Simulation summary

compound & case & method & remark & result \\
\hline
ordinary Si–O bond near the interface between the SiO2 film and the polar surfaces of GaN & 1.3 Å into the amorphous SiO2 from interface 1, the Ga face, (0001), of GaN against SiO2, total charge 0, reaction: Si-O + NH3 → Si-NH2 + H-O & r²SCAN + harmonic transition-state theory & one path at one site in one model; only H's modes are counted, with one too many at the saddle; no tunnelling; not checked against measurements & kf,H/kf,D at 125 °C 1.5; kf,H/kf,D at 400 °C 1.2; ratio of reverse rate constants for H and D, kr(H)/kr(D), at 125 °C 1.2; ratio of reverse rate constants for H and D, kr(H)/kr(D), at 400 °C 1.2 \\
a-InGaZnO (In:Ga:Zn = 5:1:3) & O atom (bonded to 3 In and 1 Zn at 2.12 to 2.48 Å), undefected host, quenched structure no. 6 & r2SCAN & such values missed their lab check; a learned potential made the glass & ¹⁷O quadrupolar coupling constant C_Q 2.94 MHz; electric field gradient asymmetry parameter 0.68 \\